r2SCAN predicts that Zn as a dilute alloying solute in rhombohedral HfN2Ti (space group R-3m, rhombohedral) has an E_sol(Zn_Hf) of 1.20 eV, a solution energy of Zn on the Hf site at saturation of 1.20 eV and a relaxation volume of Zn on the Hf site of -2.7 Å3.